Computed values

When Ba4SbTe2I (P2) is calculated with DFT-HSE06, the E − E(I4/mmm ordering) is -2.602 meV per atom.
We ran DFT-HSE06 on Li3O4U (Cmmm, no. 65) (remark: doubtful: it includes the strain energy of another functional's geometry) and found that its E − E(I4/mmm ordering) is 63.75 meV per atom.
We ran r²SCAN+D3(BJ)+SOC on CuMg4Pd3 (Cmmm, no. 65) (remark: doubtful: it includes the strain energy of another functional's geometry) and found that its E − E(I4/mmm ordering) is -0.070 meV per atom.
When Ir2Ni (Cmmm, no. 65) is calculated with DFT-HSE06 (remark: doubtful: it includes the strain energy of another functional's geometry), the E − E(I4/mmm ordering) is -19.41 meV per atom.